Simulation summary

According to r²SCAN, Sc4Pt3 (R-3m) has an average QTAIM atomic volume of Sc of 11.2 Å³ and an average QTAIM atomic volume of Pt of 30.5 Å³.
At the r2SCAN+rVV10 level, RbV3Sb5 (P6/mmm) shows a 400–700 nm absorption cross section per volume of a sphere in water in the small-particle limit of 12 μm²/μm³ and a 700–1350 nm absorption cross section per volume of a sphere in water in the small-particle limit of 5.4 μm²/μm³.
At the r²SCAN level, SrMnRhP2 (I-4m2) shows a Curie-Weiss temperature θ_CW of -913 K.
According to r²SCAN, Ti7Ga2 (P-3m1) has an imaginary part of the interband dielectric function at 3 eV of 16 and an imaginary part of the interband dielectric function at 5 eV of 7.3.
According to r2SCAN shifted to the HSE06 gap, BaHfH6 (P2/c) has a long-wavelength refractive index of 2.19, a high-frequency dielectric constant of 4.78, a refractive index n (λ = 589 nm) of 2.28, a Δn (long-wavelength limit) of 0.134, a refractive-index anisotropy at 589 nm of 0.171 and an Abbe number V_d of 17.
According to r2SCAN+rVV10, Bi2GeS4 (R-3m) has a density of states effective mass for electrons of 0.48 m0, an effective density of states in the conduction band at 300 K of 8.4e+18 cm^-3, an E_CB2 − E_CB1 of 0.77 eV, a m_h of 0.53 m0, a density of states effective mass of holes of 1.7 m0 and a valence band effective density of states N_v at 300 K of 5.7e+19 cm^-3.
At the r2SCAN+U level, Sr2NiPaO6 (C2/m) shows an average QTAIM atomic volume of Sr of 16.5 Å³, an average QTAIM atomic volume of Ni of 7.8 Å³, an average QTAIM atomic volume of Pa of 15.0 Å³ and an average QTAIM atomic volume of O of 13.4 Å³.
According to r²SCAN, Zr5CuSb3 (P63/mcm) has an electron occupation of the 4d subshell per zirconium atom of 3.3, a mean energy of the filled zirconium 4d states measured from the Fermi level of -2.05 eV, an electron occupation of the 3d subshell per copper atom of 9.6, a mean energy of the filled copper 3d states measured from the Fermi level of -3.37 eV, an electron occupation of the 5s subshell per antimony atom of 1.5 and a mean energy of the filled antimony 5s states measured from the Fermi level of -10.33 eV.
At the r²SCAN level, Ti3CrPt12 (P4/mmm) shows a D(E_F) with spin-orbit interaction of 0.53 per eV per atom and a cohesive energy with SOC of 5.72 eV per atom.
According to r²SCAN, AgSnSe2 (P4/mmm) has a L* (CIELAB colour) of 69, a CIELAB red-green coordinate a* of 1, a CIELAB b* of -12 and a CIELAB chroma C* of 12.
According to r2SCAN+U, CsCoRhF6 (Imma) has a convex hull distance ΔE_hull of 0.0 meV per atom and a ρ_calc of 4.75 g/cm3.
At the r²SCAN level, MgRhAg2 (P4/mmm) shows a real part of the dielectric function at 633 nm of -3.6 and an optical dielectric constant (imaginary part, 633 nm) of 19.